DFT results

Ca2BeSb2 (No. 72); hybrid DFT (HSE06); calculated minimum direct band gap: 0.99 eV